r2SCAN+rVV10 shifted to the HSE06 gap predicts that NdDyH$_{2}$I$_{4}$ (#187) has a n$_{∞}$ of 2.31, an electronic dielectric constant of 5.32, a refractive index n (λ = 589 nm) of 2.41, a static electronic birefringence of 0.023, a birefringence at 589 nm of 0.036 and an Abbe's number of 17.
r2SCAN shifted to the HSE06 gap gives NaAgCuF$_{5}$ (#15) a n$_{∞}$ of 2.79, an electronic dielectric constant of 7.77, a static electronic birefringence of 1.357, a birefringence at 589 nm of 1.253, a direct absorption onset at α = 1 μm⁻¹ of 1.04 eV and a calculated absorption onset relative to the band gap of 0.03 eV.
r2SCAN+rVV10 shifted to the HSE06 gap predicts that PdTeO$_{3}$ (#12) has a n$_{∞}$ of 2.53, an electronic dielectric constant of 6.41, a refractive index n (λ = 589 nm) of 2.71, a static electronic birefringence of 0.277, a birefringence at 589 nm of 0.303 and a direct absorption onset at α = 1 μm⁻¹ of 2.93 eV.
r2SCAN+rVV10 shifted to the HSE06 gap gives ZrHSI (#160) a n$_{∞}$ of 2.79, an electronic dielectric constant of 7.78, a refractive index n (λ = 589 nm) of 3.05, a static electronic birefringence of 0.165, a birefringence at 589 nm of 0.222 and an Abbe's number of 7.3.
r2SCAN+rVV10 shifted to the HSE06 gap gives Rb$_{4}$GaBr$_{7}$ (#5) a n$_{∞}$ of 1.71, an electronic dielectric constant of 2.91, a refractive index n (λ = 589 nm) of 1.74, a static electronic birefringence of 0.006, a birefringence at 589 nm of 0.003 and an Abbe's number of 28.
r2SCAN+rVV10 shifted to the HSE06 gap gives TaS2BrCl (P-1) a n$_{∞}$ of 2.39, an electronic dielectric constant of 5.69, a refractive index n (λ = 589 nm) of 2.51, a static electronic birefringence of 0.188, a birefringence at 589 nm of 0.252 and a direct absorption onset at α = 1 μm⁻¹ of 2.73 eV.
r2SCAN shifted to the HSE06 gap gives La$_{2}$CuScS$_{5}$ (#62) a n$_{∞}$ of 2.71, an electronic dielectric constant of 7.35, a refractive index n (λ = 589 nm) of 2.97, a static electronic birefringence of 0.032, a birefringence at 589 nm of 0.051 and a direct absorption onset at α = 1 μm⁻¹ of 2.15 eV.
r2SCAN shifted to the HSE06 gap gives PbLuCuS$_{3}$ (#63) a n$_{∞}$ of 2.86, an electronic dielectric constant of 8.20, a refractive index n (λ = 589 nm) of 3.13, a static electronic birefringence of 0.102, a birefringence at 589 nm of 0.121 and a direct absorption onset at α = 1 μm⁻¹ of 2.69 eV.
r2SCAN+U shifted to the HSE06 gap predicts that Ba$_{6}$Mn$_{5}$O$_{15}$ (#155) has a n$_{∞}$ of 2.14, an electronic dielectric constant of 4.57, a refractive index n (λ = 589 nm) of 2.22, a static electronic birefringence of 0.150, a birefringence at 589 nm of 0.188 and an Abbe's number of 18.
r2SCAN shifted to the HSE06 gap with spin–orbit coupling predicts that Cs$_{2}$LiBiCl$_{6}$ (#225) has a n$_{∞}$ of 1.89, an electronic dielectric constant of 3.58, a refractive index n (λ = 589 nm) of 1.96, an Abbe's number of 17, a direct absorption onset at α = 1 μm⁻¹ of 3.88 eV and a calculated absorption onset relative to the band gap of 0.50 eV.
r2SCAN+rVV10 shifted to the HSE06 gap predicts that C$_{15}$H$_{17}$BrO$_{3}$S (#2) has a n$_{∞}$ of 1.75, an electronic dielectric constant of 3.07, a refractive index n (λ = 589 nm) of 1.79, a static electronic birefringence of 0.302, a birefringence at 589 nm of 0.346 and an Abbe's number of 26.
r2SCAN shifted to the HSE06 gap gives stephanite (Ag$_{5}$SbS$_{4}$) a n$_{∞}$ of 2.86, an electronic dielectric constant of 8.16, a refractive index n (λ = 589 nm) of 3.26, a static electronic birefringence of 0.065, a birefringence at 589 nm of 0.017 and a direct absorption onset at α = 1 μm⁻¹ of 1.75 eV.
r2SCAN shifted to the HSE06 gap gives Rb3KSb2O5 (Cm) a n$_{∞}$ of 1.76, an electronic dielectric constant of 3.11, a refractive index n (λ = 589 nm) of 1.81, a static electronic birefringence of 0.069, a birefringence at 589 nm of 0.081 and an Abbe's number of 20.
r2SCAN+rVV10 shifted to the HSE06 gap predicts that Cs2IrCl2F4 (I4/mmm) has a n$_{∞}$ of 1.71, an electronic dielectric constant of 2.94, a refractive index n (λ = 589 nm) of 1.75, a static electronic birefringence of 0.137, a birefringence at 589 nm of 0.139 and a direct absorption onset at α = 1 μm⁻¹ of 5.08 eV.
r2SCAN+rVV10 shifted to the HSE06 gap predicts that C$_{12}$H$_{8}$Ag$_{2}$N$_{4}$ (#15) has a n$_{∞}$ of 2.04, an electronic dielectric constant of 4.17, a refractive index n (λ = 589 nm) of 2.16, a static electronic birefringence of 0.401, a birefringence at 589 nm of 0.511 and an Abbe's number of 10.
r2SCAN+U shifted to the HSE06 gap gives Tl2UI4F2 (C2/m) a n$_{∞}$ of 2.04, an electronic dielectric constant of 4.17, a refractive index n (λ = 589 nm) of 2.11, a static electronic birefringence of 0.126, a birefringence at 589 nm of 0.148 and an Abbe's number of 20.
r2SCAN+rVV10 shifted to the HSE06 gap predicts that C$_{16}$H$_{18}$O$_{6}$ (#2) has a n$_{∞}$ of 1.82, an electronic dielectric constant of 3.32, a refractive index n (λ = 589 nm) of 1.94, a static electronic birefringence of 0.617, a birefringence at 589 nm of 0.844 and a direct absorption onset at α = 1 μm⁻¹ of 3.27 eV.
r2SCAN shifted to the HSE06 gap predicts that zinc cyanamide (ZnCN$_{2}$) (#122) has a n$_{∞}$ of 1.87, an electronic dielectric constant of 3.50, a refractive index n (λ = 589 nm) of 1.91, a static electronic birefringence of 0.468, a birefringence at 589 nm of 0.504 and an Abbe's number of 34.
r2SCAN+rVV10 shifted to the HSE06 gap predicts that K3AgU3S8 (R-3m) has a n$_{∞}$ of 2.39, an electronic dielectric constant of 5.69, a refractive index n (λ = 589 nm) of 3.04, a static electronic birefringence of 0.466, a birefringence at 589 nm of 1.255 and a direct absorption onset at α = 1 μm⁻¹ of 2.18 eV.
r2SCAN shifted to the HSE06 gap with spin–orbit coupling gives Rb4Cd2PbGe (Amm2) a n$_{∞}$ of 3.32, an electronic dielectric constant of 11.0, a refractive index n (λ = 589 nm) of 3.81, a static electronic birefringence of 0.615, a birefringence at 589 nm of 1.912 and a direct absorption onset at α = 1 μm⁻¹ of 0.74 eV.
r2SCAN+U shifted to the HSE06 gap gives K$_{3}$NaFe$_{2}$O$_{8}$ (#164) a n$_{∞}$ of 1.92, an electronic dielectric constant of 3.68, a refractive index n (λ = 589 nm) of 2.01, a static electronic birefringence of 0.067, a birefringence at 589 nm of 0.075 and an Abbe's number of 13.
r2SCAN+rVV10 shifted to the HSE06 gap predicts that ZnInGaTe$_{2}$Se$_{2}$ (#5) has a n$_{∞}$ of 2.78, an electronic dielectric constant of 7.70, a refractive index n (λ = 589 nm) of 3.19, a static electronic birefringence of 0.066, a birefringence at 589 nm of 0.088 and a direct absorption onset at α = 1 μm⁻¹ of 2.01 eV.
r2SCAN+rVV10 shifted to the HSE06 gap predicts that Cs$_{4}$BeSb$_{2}$ (#166) has a n$_{∞}$ of 2.28, an electronic dielectric constant of 5.19, a refractive index n (λ = 589 nm) of 2.86, a static electronic birefringence of 0.290, a birefringence at 589 nm of 0.734 and a direct absorption onset at α = 1 μm⁻¹ of 2.11 eV.
r2SCAN+rVV10 shifted to the HSE06 gap gives C5H9GdN2O8 (C2221) a n$_{∞}$ of 1.59, an electronic dielectric constant of 2.52, a refractive index n (λ = 589 nm) of 1.61, a static electronic birefringence of 0.062, a birefringence at 589 nm of 0.063 and an Abbe's number of 50.
r2SCAN shifted to the HSE06 gap predicts that LiBa$_{2}$B$_{5}$O$_{10}$ (#11) has a n$_{∞}$ of 1.66, an electronic dielectric constant of 2.75, a refractive index n (λ = 589 nm) of 1.67, a static electronic birefringence of 0.029, a birefringence at 589 nm of 0.030 and an Abbe's number of 72.
r2SCAN shifted to the HSE06 gap with spin–orbit coupling predicts that Ra$_{2}$PbThO$_{6}$ (#148) has a n$_{∞}$ of 2.07, an electronic dielectric constant of 4.28, a refractive index n (λ = 589 nm) of 2.13, a static electronic birefringence of 0.011, a birefringence at 589 nm of 0.012 and an Abbe's number of 24.
r2SCAN+rVV10 shifted to the HSE06 gap predicts that InAlSe$_{2}$ (#8) has a n$_{∞}$ of 2.93, an electronic dielectric constant of 8.57, a refractive index n (λ = 589 nm) of 3.81, a static electronic birefringence of 0.282, a birefringence at 589 nm of 0.941 and a direct absorption onset at α = 1 μm⁻¹ of 1.95 eV.
r2SCAN shifted to the HSE06 gap predicts that BaSrCd$_{2}$O$_{2}$S$_{2}$ (#156) has a n$_{∞}$ of 2.10, an electronic dielectric constant of 4.41, a refractive index n (λ = 589 nm) of 2.19, a static electronic birefringence of 0.094, a birefringence at 589 nm of 0.117 and an Abbe's number of 15.
r2SCAN+rVV10 shifted to the HSE06 gap gives HgCdS$_{2}$ (#33) a n$_{∞}$ of 2.54, an electronic dielectric constant of 6.44, a refractive index n (λ = 589 nm) of 2.66, a static electronic birefringence of 0.004, a birefringence at 589 nm of 0.036 and a direct absorption onset at α = 1 μm⁻¹ of 1.35 eV.
r2SCAN+U shifted to the HSE06 gap gives FeAs$_{2}$O$_{6}$ (#12) a n$_{∞}$ of 1.96, an electronic dielectric constant of 3.83, a refractive index n (λ = 589 nm) of 1.99, a static electronic birefringence of 0.073, a birefringence at 589 nm of 0.077 and a direct absorption onset at α = 1 μm⁻¹ of 4.14 eV.
r2SCAN+rVV10 shifted to the HSE06 gap predicts that Rb$_{2}$SrNpS$_{4}$ (#10) has a n$_{∞}$ of 2.07, an electronic dielectric constant of 4.28, a refractive index n (λ = 589 nm) of 2.17, a static electronic birefringence of 0.143, a birefringence at 589 nm of 0.191 and a direct absorption onset at α = 1 μm⁻¹ of 2.67 eV.
r2SCAN+rVV10 shifted to the HSE06 gap gives C$_{16}$H$_{16}$ClNO$_{2}$S$_{2}$ (#7) a n$_{∞}$ of 1.87, an electronic dielectric constant of 3.50, a refractive index n (λ = 589 nm) of 1.95, a static electronic birefringence of 0.265, a birefringence at 589 nm of 0.324 and an Abbe's number of 14.